Computed values

Q: What does HSE06 give for CHf2N3Zr2 (Pmmm)?
A: The density of states within about 0.2 eV of the Fermi level is 0.256 states/eV per atom.

Q: What does LDA give for intermetallic CaAgZn2 (R3m)?
A: The density of states within about 0.2 eV of the Fermi level is 0.409 states/eV per atom, the mean Fermi velocity is 8.073 10⁵ m/s, the Drude plasma energy (mean over directions) is 6.718 eV, the Drude plasma energy (in the basal plane) is 7.243 eV, the Drude plasma energy (along c) is 5.522 eV and the resistivity times mean free path, ρλ (mean over directions) is 10.18 10⁻¹⁶ Ω m².

Q: What does PBEsol give for the ruthenium palladium phosphide RuPdP (F-43m)?
A: The density of states within about 0.2 eV of the Fermi level is 0.393 states/eV per atom, the mean Fermi velocity is 7.155 10⁵ m/s, the shear modulus (Hill average) is 93.14 GPa, the Young's modulus (Hill average) is 246.9 GPa, the elastic constant C11 is 466.9 GPa and the elastic constant C12 is 120.7 GPa.

Task: estimate the N12 result for Ga4N3As (P3m1).
Answer: density of states within about 0.2 eV of the Fermi level 0.135 states/eV per atom

Task: estimate the LDA result for Pd3FeAg2 (P4/mmm) (remark: doubtful: it relaxed to a cell whose proportions differ from the given one's by over 8%).
Answer: density of states within about 0.2 eV of the Fermi level 0.623 states/eV per atom, spin polarisation near the Fermi level -47.02 % and largest spin moment on one atom 2.878 μB

Q: What does HSE06 give for intermetallic IrNi5 (Cmmm) (-1.5% biaxial strain in the (010) plane) (remark: doubtful: the cell isn't fully relaxed)?
A: The density of states within about 0.2 eV of the Fermi level is 0.244 states/eV per atom, the spin polarisation near the Fermi level is -2.16 %, the largest spin moment on one atom is 1.042 μB, the energy relative to the unstrained cell is 3.677 meV/atom and the mean in-plane stress, positive in tension is -2.622 GPa.

Task: estimate the AM05+SOC result for intermetallic TaVCrRu (P4mm).
Answer: density of states within about 0.2 eV of the Fermi level 0.480 states/eV per atom

Task: estimate the LDA result for intermetallic Y2CoSn3 (Cm).
Answer: density of states within about 0.2 eV of the Fermi level 0.620 states/eV per atom

Q: What does PBEsol give for the hafnium vanadium boride HfV2B6 (P6/mmm)?
A: The density of states within about 0.2 eV of the Fermi level is 0.364 states/eV per atom, the shear modulus (Hill average) is 236.1 GPa, the Young's modulus (Hill average) is 552.4 GPa, the elastic constant C11 is 651.5 GPa, the elastic constant C12 is 98.88 GPa and the elastic constant C13 is 144.4 GPa.

Task: estimate the LAK result for intermetallic Ti3Mo5 (P4mm) (remark: doubtful).
Answer: density of states within about 0.2 eV of the Fermi level 0.892 states/eV per atom

Task: estimate the r2SCAN result for the tantalum silicide TaSi (I41/amd) (on the lattice of TaAl).
Answer: density of states within about 0.2 eV of the Fermi level 0.659 states/eV per atom, mean Fermi velocity 4.905 10⁵ m/s, Drude plasma energy (mean over directions) 5.914 eV, Drude plasma energy (in the basal plane) 5.977 eV, Drude plasma energy (along c) 5.786 eV and resistivity times mean free path, ρλ (mean over directions) 8.959 10⁻¹⁶ Ω m²

Task: estimate the OFR2 result for ordered Hf0.5Zr0.5As0.5P0.5 (P-6m2).
Answer: density of states within about 0.2 eV of the Fermi level 0.272 states/eV per atom

Q: What does HISS give for ordered Ta0.25Nb0.75Mo (Pmmm)?
A: The density of states within about 0.2 eV of the Fermi level is 0.546 states/eV per atom.

Q: What does TM give for intermetallic ZrAgCd2 (P4/mmm)?
A: The density of states within about 0.2 eV of the Fermi level is 0.964 states/eV per atom and the mean Fermi velocity is 3.732 10⁵ m/s.

Task: estimate the r2SCAN+D3(BJ) result for Au3SF2 (Immm).
Answer: density of states within about 0.2 eV of the Fermi level 0.219 states/eV per atom

Task: estimate the LDA result for intermetallic Mo2PtCo (Pmm2).
Answer: density of states within about 0.2 eV of the Fermi level 0.654 states/eV per atom and mean Fermi velocity 4.278 10⁵ m/s

Q: What does PBEsol give for Ti3CuZn2 (P4/mmm)?
A: The density of states within about 0.2 eV of the Fermi level is 1.190 states/eV per atom, the spin polarisation near the Fermi level is -2.90 % and the largest spin moment on one atom is 0.238 μB.

Q: What does PBEsol give for Ta2W4Mo (R-3m) (-0.8% uniaxial strain along [0001])?
A: The density of states within about 0.2 eV of the Fermi level is 0.399 states/eV per atom, the energy relative to the unstrained cell is 0.961 meV/atom and the uniaxial stress, positive in tension is -2.451 GPa.

Task: estimate the HSE06 result for C2InSiTi4 (P-6m2).
Answer: density of states within about 0.2 eV of the Fermi level 0.293 states/eV per atom

Q: What does PBEsol give for C3NZr4 (Pm-3m) (on the lattice of Ti4C3N)?
A: The density of states within about 0.2 eV of the Fermi level is 0.170 states/eV per atom.

Task: estimate the HSEsol result for TaNbMo (Imma).
Answer: density of states within about 0.2 eV of the Fermi level 0.349 states/eV per atom

Task: estimate the r2SCAN-L result for intermetallic CaAl2Cu4 (I4/mmm).
Answer: density of states within about 0.2 eV of the Fermi level 0.325 states/eV per atom

Task: estimate the HSEsol result for Ti3Pt4 (I4/mmm).
Answer: density of states within about 0.2 eV of the Fermi level 0.490 states/eV per atom

Q: What does r2SCAN give for intermetallic TiAg2 (Cmcm) (remark: not the ground state)?
A: The density of states within about 0.2 eV of the Fermi level is 0.452 states/eV per atom, the spin polarisation near the Fermi level is 15.53 %, the largest spin moment on one atom is 0.691 μB and the energy relative to the P4/nmm structure is 61.57 meV/atom.